SrNi2Ag3 (space group P6/mmm) by MACE-MPA-0 (machine-learned potential) → lowest optical phonon at the zone centre (negative if imaginary) 59.05 cm⁻¹
Cd3Sb2 (space group Pn-3m) by PET-OMat-S (machine-learned potential) → lowest optical phonon at the zone centre (negative if imaginary) -38.04 cm⁻¹
CrMo3N4 (space group P-3m1) by GGA-PBEsol → lowest optical phonon at the zone centre (negative if imaginary) 141.1 cm⁻¹
BiMg2Cl (space group R3m) by PBE+D3(BJ) → lowest optical phonon at the zone centre (negative if imaginary) 75.01 cm⁻¹
Co2P (space group Fm-3m), +2.25% equibiaxial strain in (001) by r²SCAN → lowest optical phonon at the zone centre (negative if imaginary) 281.4 cm⁻¹
ordered Cd0.5Zn0.5Se (space group P3m1) by PBE+D3(BJ) → lowest optical phonon at the zone centre (negative if imaginary) 35.37 cm⁻¹
Sn3SSeTe (space group P3m1) by PET-MAD-S 1.6 (machine-learned potential) → lowest optical phonon at the zone centre (negative if imaginary) 43.55 cm⁻¹
NaCo4Sb12 (space group Im-3) by PET-OMat-S (machine-learned potential) → lowest optical phonon at the zone centre (negative if imaginary) 69.36 cm⁻¹
MgSiNSb (space group P3m1), under uniaxial strain of +2% in the [0001] direction, other dimensions fixed by revPBE → lowest optical phonon at the zone centre (negative if imaginary) 123.0 cm⁻¹
TaAu3Se2Te2 (space group Cmm2) by PET-OMat-S (machine-learned potential) → lowest optical phonon at the zone centre (negative if imaginary) 31.67 cm⁻¹
ordered Zr0.25Hf0.75O2 (space group P2/m) by LDA → lowest optical phonon at the zone centre (negative if imaginary) 80.79 cm⁻¹, mean electronic relative permittivity 4.853, long-wavelength refractive index (mean over directions) 2.203
cubic BaZrO3 (space group Pm-3m), +2.4% biaxial strain in the (110) plane, other dimensions held by rigid-ion Morse (force field) → lowest optical phonon at the zone centre (negative if imaginary) 116.7 cm⁻¹
NbZrHf2O8 (space group Pmm2) by MACE-MPA-0 (machine-learned potential) → lowest optical phonon at the zone centre (negative if imaginary) -57.16 cm⁻¹
ordered Sn0.125Si0.875C (space group P3m1) by r2SCAN+D3(BJ) → lowest optical phonon at the zone centre (negative if imaginary) 81.48 cm⁻¹, mean electronic relative permittivity 6.923, long-wavelength refractive index (mean over directions) 2.631, birefringence (extraordinary less ordinary index) 0.082
TiNdO2S (space group P4/mmm) by MACE-MPA-0 (machine-learned potential) → lowest optical phonon at the zone centre (negative if imaginary) -187.0 cm⁻¹
MgI2, sheet by GGA-PBEsol → lowest optical phonon at the zone centre (negative if imaginary) 62.53 cm⁻¹